With r2SCAN+SOC, we obtain for Al<sub>2</sub>GeMgN<sub>4</sub> (I-42m, #121) a CBM effective mass of 0.33 m_e.
Calculations on the rubidium potassium calcium hydride RbKCaH<sub>4</sub> (I4mm, #107) with TPSS (remark: doubtful) yield a CBM effective mass of 0.84 m_e.
With PBEsol+D3(BJ), we obtain for the magnesium silver iodide MgAg<sub>2</sub>I<sub>4</sub> (I-42m, #121) a CBM effective mass of 0.22 m_e.
Calculations on CdSbO2Cl (P21/m) with PBEsol yield a CBM effective mass of 0.74 m_e.
With HISS, we obtain for a two-dimensional (2D) nanosheet of BSe (R3m, #160) (thickness of 2 layers) (remark: doubtful) a CBM effective mass of 0.29 m_e.
Calculations on the scandium gallium aluminum oxide Sc<sub>2</sub>GaAlO<sub>6</sub> (R-3, #148) with PBEsol yield a CBM effective mass of 1.82 m_e.
Calculations on Al<sub>5</sub>P<sub>4</sub>Sb (Cm, #8) with EV93 (remark: doubtful) yield a CBM effective mass of 0.37 m_e.
Calculations on LiTl2GaF6 (P-3m1) with PBEsol yield a CBM effective mass of 0.57 m_e.
Calculations on a two-dimensional (2D) nanosheet of AgInP<sub>2</sub>Se<sub>6</sub> (P-31c, #163) (thickness of 4 layers) with r2SCAN+D3(BJ) yield a CBM effective mass of 0.19 m_e.
With r2SCAN+D4, we obtain for InGa2As2Sb (Cm) a CBM effective mass of 0.03 m_e.
Calculations on the silver gold mercury oxide Ag<sub>3</sub>AuHg<sub>2</sub>O<sub>8</sub> (P-1, #2) with r2SCAN yield a CBM effective mass of 2.86 m_e.
Calculations on Ga5As3Se3 (Pmm2) with HISS yield a CBM effective mass of 0.13 m_e.